DFT results

DFT-r2SCAN gives a Sc₃Fe₂Si₃(130) slab (space group Cmcm, no. 63) (spin polarization neglected) a surface energy of 1.92 J/m².